1. Au2GeBi (space group R3m): r2SCAN meta-GGA reflectance (450 nm) 73 %, reflectance (550 nm) 75 %, reflectance (633 nm) 74 %, reflectance (650 nm) 74 %
2. Cu10GaAl6 (space group P-31m): r2SCAN meta-GGA reflectance (450 nm) 66 %, reflectance (550 nm) 63 %, reflectance (633 nm) 61 %, reflectance (650 nm) 61 %
3. YCuAl (space group Pnma): r2SCAN meta-GGA reflectance (450 nm) 43 %, reflectance (550 nm) 52 %, reflectance (633 nm) 59 %, reflectance (650 nm) 60 %
4. La2PdIn2 (space group C2/m): r2SCAN meta-GGA reflectance (450 nm) 46 %, reflectance (550 nm) 51 %, reflectance (633 nm) 54 %, reflectance (650 nm) 54 %
5. CrB-type LuGa: r2SCAN meta-GGA reflectance (450 nm) 42 %, reflectance (550 nm) 50 %, reflectance (633 nm) 49 %, reflectance (650 nm) 49 %
6. V3Cr4Mn (space group P4/mmm): r2SCAN meta-GGA reflectance (450 nm) 56 %, reflectance (550 nm) 54 %, reflectance (633 nm) 53 %, reflectance (650 nm) 52 %
7. Ca2YAg3 (space group Cmmm): r2SCAN meta-GGA reflectance (450 nm) 40 %, reflectance (550 nm) 57 %, reflectance (633 nm) 47 %, reflectance (650 nm) 48 %
8. Hf2Ru5GaB2 (space group P4/mbm): r2SCAN meta-GGA reflectance (450 nm) 47 %, reflectance (550 nm) 44 %, reflectance (633 nm) 44 %, reflectance (650 nm) 44 %
9. YPdZnSi2 (space group I-4m2): r2SCAN meta-GGA reflectance (450 nm) 47 %, reflectance (550 nm) 47 %, reflectance (633 nm) 55 %, reflectance (650 nm) 54 %
10. Fe9Co7 (space group Pm-3m): r2SCAN meta-GGA reflectance (450 nm) 52 %, reflectance (550 nm) 51 %, reflectance (633 nm) 54 %, reflectance (650 nm) 54 %
11. FeCu2 (space group I4/mmm): r2SCAN meta-GGA reflectance (450 nm) 46 %, reflectance (550 nm) 52 %, reflectance (633 nm) 55 %, reflectance (650 nm) 57 %
12. W3Al (space group Pm-3n): r2SCAN meta-GGA reflectance (450 nm) 56 %, reflectance (550 nm) 57 %, reflectance (633 nm) 54 %, reflectance (650 nm) 55 %
13. Ni2GaAs (space group P21/c): r2SCAN meta-GGA reflectance (450 nm) 48 %, reflectance (550 nm) 53 %, reflectance (633 nm) 56 %, reflectance (650 nm) 56 %
14. Ti5CrRu4 (space group P4/mmm): r2SCAN meta-GGA reflectance (450 nm) 60 %, reflectance (550 nm) 59 %, reflectance (633 nm) 58 %, reflectance (650 nm) 57 %
15. Ti4C3N (space group R-3m): r2SCAN meta-GGA reflectance (450 nm) 45 %, reflectance (550 nm) 43 %, reflectance (633 nm) 37 %, reflectance (650 nm) 37 %
16. NiCuAu (space group Cmcm): r2SCAN meta-GGA reflectance (450 nm) 58 %, reflectance (550 nm) 61 %, reflectance (633 nm) 62 %, reflectance (650 nm) 63 %
17. ScNi3Zn2 (space group P6/mmm): r2SCAN meta-GGA reflectance (450 nm) 51 %, reflectance (550 nm) 55 %, reflectance (633 nm) 67 %, reflectance (650 nm) 69 %
18. ScMg14Zr (space group P4/mmm): r2SCAN meta-GGA reflectance (450 nm) 69 %, reflectance (550 nm) 71 %, reflectance (633 nm) 75 %, reflectance (650 nm) 74 %
19. BaMg2Ge2 (space group P4/nmm): r2SCAN meta-GGA reflectance (450 nm) 49 %, reflectance (550 nm) 39 %, reflectance (633 nm) 34 %, reflectance (650 nm) 34 %
20. TaWGe (space group P-62m): r2SCAN meta-GGA reflectance (450 nm) 54 %, reflectance (550 nm) 57 %, reflectance (633 nm) 55 %, reflectance (650 nm) 54 %
21. PrPt2 (space group Fd-3m): r2SCAN meta-GGA reflectance (450 nm) 57 %, reflectance (550 nm) 62 %, reflectance (633 nm) 61 %, reflectance (650 nm) 61 %
22. silver(II) oxide (space group P42/mmc): r2SCAN meta-GGA reflectance (450 nm) 32 %, reflectance (550 nm) 21 %, reflectance (633 nm) 10 %, reflectance (650 nm) 7 %
23. LaSc2O2N (space group P-3m1): r2SCAN meta-GGA reflectance (450 nm) 24 %, reflectance (550 nm) 63 %, reflectance (633 nm) 71 %, reflectance (650 nm) 72 %
24. BaLaPtTe3 (space group Cmcm): r2SCAN+rVV10 reflectance (450 nm) 38 %, reflectance (550 nm) 31 %, reflectance (633 nm) 27 %, reflectance (650 nm) 26 %
25. Mg8Ir4B (space group Fd-3m): r2SCAN meta-GGA reflectance (450 nm) 56 %, reflectance (550 nm) 61 %, reflectance (633 nm) 58 %, reflectance (650 nm) 58 %
26. W2C (space group P-31m): r2SCAN meta-GGA reflectance (450 nm) 50 %, reflectance (550 nm) 51 %, reflectance (633 nm) 52 %, reflectance (650 nm) 53 %
27. U2PN2 (space group P-3m1): r2SCAN meta-GGA reflectance (450 nm) 45 %, reflectance (550 nm) 43 %, reflectance (633 nm) 36 %, reflectance (650 nm) 35 %
28. La6Ag5Sn (space group Immm): r2SCAN meta-GGA reflectance (450 nm) 44 %, reflectance (550 nm) 50 %, reflectance (633 nm) 56 %, reflectance (650 nm) 57 %
29. Ni4IrZn3 (space group Pmma): r2SCAN meta-GGA reflectance (450 nm) 58 %, reflectance (550 nm) 63 %, reflectance (633 nm) 67 %, reflectance (650 nm) 67 %
30. La8Ga2Ge (space group C2/m): r2SCAN meta-GGA reflectance (450 nm) 62 %, reflectance (550 nm) 63 %, reflectance (633 nm) 63 %, reflectance (650 nm) 63 %
31. La5RuSi2 (space group Pbam): r2SCAN meta-GGA reflectance (450 nm) 51 %, reflectance (550 nm) 50 %, reflectance (633 nm) 52 %, reflectance (650 nm) 52 %
32. Y2RhB10 (space group Pbam): r2SCAN meta-GGA reflectance (450 nm) 38 %, reflectance (550 nm) 40 %, reflectance (633 nm) 39 %, reflectance (650 nm) 39 %